DFT results

## Tl2O [P-3m1]
rev-vdW-DF2 results
E_form: -0.64 eV per atom
experimental value: Tl2O (R-3m): formation enthalpy = -42.7 kcal/mol (298 K)

## Ca3Mg3Al4C4O4 [R-3m]
HSE06 results
E_form: -1.35 eV per atom

## HgTe [P42/mnm]
r2SCAN+rVV10 results
E_form: -0.10 eV per atom
experimental value: HgTe (cubic, F-43m): formation enthalpy = -32.2 kJ/mol, or -0.167 eV/atom (298 K)

## NaBa₂Ge₂ [P4/mbm]
r2SCAN results
E_form: -0.50 eV per atom